Simulation summary

* NOCl (nitrosyl chloride) (P21/c), pressurized to 2 GPa: HSE12 calculated smallest direct gap 3.119 eV